{"compound": "electron-impact ion-pair formation from gas-phase OsI4 giving OsI3⁺ and I⁻", "method": "ωB97M-V//ωB97X-D3(BJ)", "remark": "not checked against measurements", "thermodynamic threshold energy at 0 K [eV]": 7.17}
{"compound": "dissociative ionization of gaseous TaHCl2 into TaCl2 + H⁺ + 2 e⁻ by electron impact", "method": "ωB97M-V//ωB97X-D3(BJ)", "remark": "not checked against measurements; a ground state's spin is unsure", "thermodynamic threshold energy at 0 K [eV]": 16.60}
{"compound": "EI fragmentation Hf(SH)4 + e⁻ → [SH]⁺ + Hf(SH)3 + 2e⁻ (gas phase)", "method": "r2SCAN-D4//ωB97X-D3(BJ)", "remark": "not checked against measurements", "thermodynamic threshold energy at 0 K [eV]": 14.46}
{"compound": "dissociative electron ionisation of an isolated CH molecule into C⁺, neutral H and 2 outgoing electrons", "method": "B2GP-PLYP-D3(BJ)//ωB97X-D3(BJ)", "remark": "not checked against measurements", "thermodynamic threshold energy at 0 K [eV]": 14.68}
{"compound": "EI fragmentation VO(NH2) + e⁻ → [NH2]⁺ + VO + 2e⁻ (gas phase)", "method": "ωB97M-V//ωB97X-D3(BJ)", "remark": "not checked against measurements", "thermodynamic threshold energy at 0 K [eV]": 14.54}
{"compound": "dissociative ionization of gaseous SnHI2 into SnI2 + H⁺ + 2 e⁻ by electron impact", "method": "B2GP-PLYP-D3(BJ)//ωB97X-D3(BJ)", "remark": "not checked against measurements", "thermodynamic threshold energy at 0 K [eV]": 14.63}
{"compound": "reaction TaHF3(g) + e⁻ → TaHF2⁻(g) + F(g)", "method": "PBE0-D3(BJ)//ωB97X-D3(BJ)", "remark": "not checked against measurements", "thermodynamic threshold energy at 0 K [eV]": 5.14}
{"compound": "gas-phase dissociative ionization e⁻ + NHiPr → MeCH=NH⁺ + CH3 + 2 e⁻", "system": "parent molecule: isopropylaminyl radical", "method": "r2SCAN-D4//ωB97X-D3(BJ)", "remark": "not checked against measurements", "thermodynamic threshold energy at 0 K [eV]": 9.86}
{"compound": "dissociative ionization of gaseous C3F6 to C2F3⁺ + CF3 + 2e⁻ by electron impact", "system": "parent molecule: hexafluoropropene", "method": "PBE0-D3(BJ)//ωB97X-D3(BJ)", "remark": "a ground state's spin is unsure", "thermodynamic threshold energy at 0 K [eV]": 14.34}
{"compound": "gas-phase dissociative electron attachment e⁻ + SiMe2(OiPr) → SiMe(OiPr) + CH3⁻", "method": "ωB97M-V//ωB97X-D3(BJ)", "remark": "not checked against measurements", "thermodynamic threshold energy at 0 K [eV]": 2.02}
{"compound": "gas-phase dissociative electron attachment e⁻ + Bi(vinyl)2 → Bi(vinyl)⁻ + C2H3", "method": "B2GP-PLYP-D3(BJ)//ωB97X-D3(BJ)", "remark": "not checked against measurements", "thermodynamic threshold energy at 0 K [eV]": 1.06}
{"compound": "electron-impact ion-pair formation from gas-phase GaClI2 giving GaI2⁺ and Cl⁻", "method": "r2SCAN-D4//ωB97X-D3(BJ)", "remark": "not checked against measurements", "thermodynamic threshold energy at 0 K [eV]": 7.85}
{"compound": "the gas-phase dissociative ionization e⁻ + SiH2Br2 → SiHBr2⁺ + H + 2 e⁻", "method": "r2SCAN-D4//ωB97X-D3(BJ)", "remark": "not checked against measurements", "thermodynamic threshold energy at 0 K [eV]": 11.33}
{"compound": "gas-phase dissociative ionization e⁻ + Mo(NtBu)2Cl2 → Mo(NtBu)2Cl⁺ + Cl + 2 e⁻", "method": "PBE0-D3(BJ)//ωB97X-D3(BJ)", "remark": "not checked against measurements", "thermodynamic threshold energy at 0 K [eV]": 11.44}
{"compound": "gas-phase ion-pair formation e⁻ + NEtMe2 → NMe2⁻ + C2H5⁺ + e⁻", "system": "parent molecule: ethyldimethylamine", "method": "ωB97M-V//ωB97X-D3(BJ)", "remark": "not checked against measurements", "thermodynamic threshold energy at 0 K [eV]": 10.78}
{"compound": "gas-phase dissociative ionization e⁻ + NtBu → (CH3)2CN + CH3⁺ + 2 e⁻", "system": "parent molecule: tert-butylnitrene", "method": "ωB97M-V//ωB97X-D3(BJ)", "remark": "not checked against measurements", "thermodynamic threshold energy at 0 K [eV]": 10.49}
{"compound": "the gas-phase ion-pair formation e⁻ + SiH(NMe2)3 → Si(NMe2)3⁺ + H⁻ + e⁻", "method": "PBE0-D3(BJ)//ωB97X-D3(BJ)", "remark": "not checked against measurements", "thermodynamic threshold energy at 0 K [eV]": 8.19}
{"compound": "gas-phase dissociative ionization e⁻ + ScH(OMe)2 → ScH(OMe)⁺ + OCH3 + 2 e⁻", "method": "r2SCAN-D4//ωB97X-D3(BJ)", "remark": "not checked against measurements", "thermodynamic threshold energy at 0 K [eV]": 10.87}
{"compound": "the gas-phase ion-pair formation e⁻ + Ru(dmbd)(CO)2 → Ru(dmbd)(CO)⁻ + CO⁺ + e⁻", "system": "dmbd: 2,3-dimethylbutadiene", "method": "PBE0-D3(BJ)//ωB97X-D3(BJ)", "remark": "not checked against measurements", "thermodynamic threshold energy at 0 K [eV]": 15.20}
{"compound": "gas-phase dissociative electron attachment e⁻ + SiMe2(NH2)2 → SiMe2(NH2)⁻ + NH2", "method": "PBE0-D3(BJ)//ωB97X-D3(BJ)", "remark": "not checked against measurements", "thermodynamic threshold energy at 0 K [eV]": 3.85}
{"compound": "gas-phase dissociative ionization e⁻ + AsH2(OtBu) → AsH2⁺ + OtBu + 2 e⁻", "method": "PBE0-D3(BJ)//ωB97X-D3(BJ)", "remark": "not checked against measurements", "thermodynamic threshold energy at 0 K [eV]": 12.16}
{"compound": "F⁻ formation from gaseous CHF=CF by electron-induced ion-pair dissociation, leaving CHFC⁺", "system": "parent molecule: 1,2-difluorovinyl radical", "method": "CCSD(T)//ωB97X-D3(BJ)", "remark": "not checked against measurements", "thermodynamic threshold energy at 0 K [eV]": 12.00}
{"compound": "EI fragmentation C3F6 + e⁻ → [CF3]⁺ + C2F3 + 2e⁻ (gas phase)", "system": "parent molecule: hexafluoropropene", "method": "CCSD(T)//ωB97X-D3(BJ)", "thermodynamic threshold energy at 0 K [eV]": 13.76}
{"compound": "reaction SiFBr3(g) + e⁻ → SiBr3⁻(g) + F(g)", "method": "CCSD(T)//ωB97X-D3(BJ)", "remark": "not checked against measurements", "thermodynamic threshold energy at 0 K [eV]": 3.33}